Simulation summary

crystal; symmetry; theory; remark; enthalpy of mixing ΔH_mix from the P1 end members V9Se8 and V9Te8 [meV per atom]
V9Te2Se6; #1; LDA; doubtful: it includes the strain energy of another functional's geometry; 22.39